crystal & symmetry & system & theory & result \\
\hline
ordered In0.5Al0.5P0.375As0.625 & Cm & neutral arsenic on the aluminum site (AsAl) (next to 1 As and 3 P), 32-atom supercell, referenced to the pure elements & PET-OMat-S (machine-learned potential) & energy of formation 2.2 eV \\
ordered Mo0.5W0.5Ni2Si3 & Pm & - & DFT-r2SCAN & formation energy -0.4 eV atom⁻¹ \\
N3 Nb2 Ta1 & Imm2 & neutral vacancy on the tantalum sublattice (VTa), cell size N_atoms = 24 & DFT-HSE06 & DOS within ~0.4 eV of EF 0.190 states/eV per atom \\
Cl1 K2 N2 & - & (010) surface slab, ~8 Å thick, indexed on the ordered crystal's axes & DFT-PBEsol & cell parameter a 7.436 Å; lattice parameter b 7.965 Å; mean distance to the closest neighbouring atom 2.159 Å; z_max − z_min of the atomic positions 6.428 Å \\